Computed values

Q: What does HSE06+D3(BJ) give for TeSe2 (C2)?
A: The calculated smallest direct gap is 1.296 eV.